Calculated properties

When Nb3B4 [Immm] ((001) top surface, current in that plane and perpendicular to [100], single crystal with fully diffuse surfaces) is calculated with r2SCAN + a Boltzmann size-effect model (remark: not checked against measurements; its bulk resistivity comes from a calculation that missed its lab check), the ρ_film (5 nm, 295 K) is 18.5 μΩ·cm, the ρ_film (10 nm, 295 K) is 14.7 μΩ·cm and the ρ_film (20 nm, 295 K) is 12.4 μΩ·cm.

We ran r2SCAN + a Boltzmann size-effect model on YCoSi2 [Cmcm, no. 63] ((011)-oriented single crystal, current in the (011) plane at 90° to [100], completely diffuse boundary scattering at the surfaces) (remark: not checked against measurements; its bulk resistivity comes from a calculation that missed its lab check) and found that its ρ_film (5 nm, 295 K) is 113 μΩ·cm, its ρ_film (10 nm, 295 K) is 91.3 μΩ·cm and its ρ_film (20 nm, 295 K) is 80.5 μΩ·cm.